Calculated properties

Task: estimate the DFT (r2SCAN) result for arsenic substituting for oxygen (AsO) in tetragonal O3PbTi (site 1b, first coordination shell 1 × Ti, average site–Ti distance 1.76 Å) (remark: the spin is unsure).
Answer: number of unpaired electrons in the +7 charge state 0.0

Task: estimate the DFT (r2SCAN) result for silver substituting for gallium (AgGa) in ordered Ga0.25Al0.75P (P-43m) (ordered alloy) (remark: the spin is unsure).
Answer: number of unpaired electrons in the -1 charge state 1 and number of unpaired electrons in the -2 charge state 0.0

Q: What does DFT (r2SCAN) give for an arsenic interstitial (As_i) in sphalerite (SZn) (remark: the spin is unsure; a lower state may be missing)?
A: The number of unpaired electrons in the +2 charge state is 1, the number of unpaired electrons in the +1 charge state is 0.0, the number of unpaired electrons in the 0 charge state is 1, the number of unpaired electrons in the -1 charge state is 0.0 and the As site-projected magnetic moment inside the PAW augmentation sphere, defect charge +2 is 0.26 μ_B.

Q: What does DFT (r2SCAN) give for molybdenum substituting for titanium (MoTi) in rhombohedral BaO3Ti (remark: the spin is unsure)?
A: The number of unpaired electrons in the +2 charge state is 0.0, the number of unpaired electrons in the +1 charge state is 1, the number of unpaired electrons in the 0 charge state is 2, the number of unpaired electrons in the -1 charge state is 3, the Mo site-projected magnetic moment inside the PAW augmentation sphere, defect charge +1 is 0.72 μ_B and the Mo site-projected magnetic moment inside the PAW augmentation sphere, defect charge 0 is 1.38 μ_B.